Computed values

With r2SCAN meta-GGA, we obtain for the oxygen-germanium pair (ON–GeAl) in wurtzite aluminum nitride (net charge -2 e) (remark: such values missed their lab check) a ΔE<sub>B</sub>(N 1s) relative to the perfect crystal (initial state, mean of 2 atoms 2.7 Å from the defect centre) of -1.42 eV, a ΔE<sub>B</sub>(N 1s) w.r.t. perfect bulk (initial-state approx., 1 atom, 3.2 Å from defect center) of -2.08 eV, a ΔE<sub>B</sub>(N 1s) relative to the perfect crystal (initial state, mean of 2 atoms 3.7 Å from the defect centre) of -0.66 eV, a ΔE<sub>B</sub>(N 1s) relative to the perfect crystal (initial state, mean of 2 atoms 3.9 Å from the defect centre) of -0.76 eV, a ΔE<sub>B</sub>(N 1s) w.r.t. perfect bulk (initial-state approx., 1 atom, 4.9 Å from defect center) of -1.26 eV and a ΔE<sub>B</sub>(N 1s) relative to the perfect crystal (initial state, mean of 2 atoms 5.5 Å from the defect centre) of -1.21 eV.